Simulation summary

According to a learned potential, at 300 K with vibrations, on a structure that the potential relaxed and DFT didn't, W5SiB2 (I4/mcm) has a volume at 300 K with vibrations by a learned potential of 12.64 Å³ per atom.